{"formula": "N on O's site in amorphous InGaZnO4", "case": "at an O site originally bonded to Ga at 1.89 Å, Zn at 2.02 Å, In at 2.18 Å", "xc": "DFT-HSE06", "remark": "a learned potential made the glass; not checked against measurements, and a related check on crystals missed; a single hole may be bound too weakly; one site in one model", "E_CBM - E(+/0) [eV]": 1.33, "E_CBM - E(0/-) [eV]": 0.89, "E(+/0) - E_VBM [eV]": 1.15, "E(0/-) - E_VBM [eV]": 1.59}